H in place of one Ti atom 4.2 Å below the Si-terminated C49-TiSi2(021) surface, axes a < c < b, H sits at the side of the vacancy, whose formation is included by rev-vdW-DF2 (remark: the real surface would probably be partly covered by its own adatoms) -> z(H) − z(top atoms of clean surface) -2.82 angstrom, off-site displacement of H 1.86 angstrom, distance from the hydrogen atom to its nearest silicon neighbor 1.71 angstrom, distance from the hydrogen atom to its nearest titanium neighbor 1.84 angstrom, AIM atomic charge q_H -0.58 e, maximal displacement magnitude among host atoms 0.18 angstrom
H substituting for one W atom at a depth of 1.2 Å in Si-terminated tetragonal WSi₂(112), H relaxed to one side of the vacancy, including the energy of vacancy formation by rev-vdW-DF2 (remark: metastable, as the impurity lies lower away from the site) -> z(H) − z(top atoms of clean surface) -0.29 angstrom, off-site displacement of H 1.80 angstrom, distance from the hydrogen atom to its nearest silicon neighbor 1.65 angstrom, AIM atomic charge q_H -0.63 e, maximal displacement magnitude among host atoms 0.50 angstrom
interstitially dissolved H in the subsurface region of CoSi₂(110) terminated by Co and Si, H coverage 9.9 atoms/nm² (8 per cell), most weakly bound atom at its most stable subsurface site within 2.15 Å of the surface, the rest staying adsorbed by rev-vdW-DF2 -> z(H) − z(top atoms of clean surface) -0.94 angstrom, distance from the hydrogen atom to its nearest cobalt neighbor 1.69 angstrom, distance from the hydrogen atom to its nearest silicon neighbor 1.71 angstrom, r(H···H) to the closest other H in the layer 2.15 angstrom, AIM atomic charge q_H -0.47 e
H in place of one Ir atom 0.8 Å below the Si-terminated IrSi(011) surface, axes b < a < c, H sits at the side of the vacancy, whose formation is included by rev-vdW-DF2 (remark: metastable, as the impurity lies lower away from the site) -> z(H) − z(top atoms of clean surface) 0.39 angstrom, off-site displacement of H 1.91 angstrom, distance from the hydrogen atom to its nearest iridium neighbor 1.63 angstrom, AIM atomic charge q_H -0.09 e, maximal displacement magnitude among host atoms 0.26 angstrom